Crystal, Symmetry, Method, Lowest Γ-point phonon frequency excluding acoustic modes (imaginary reported as negative) [cm⁻¹]
ordered Cs2S0.5Te0.5, R-3m, PET-OMat-S (machine-learned potential), 31.56